Simulation summary

PBEsol on HSE06 geometries gives a defect pair of an As vacancy and C replacing As in ZB GaAs (charge +1, spin 1/2, about Cs symmetry, nucleus: As with 4 Ga at 2.44 to 2.47 Å, 2.44 Å from the atom with the most spin) (remark: this charge is never the stable one) a quadrupole coupling eQVzz/h of ⁷⁵As of 29.8 MHz and a net spin on the atom (in its Voronoi cell) of 0.039 electrons.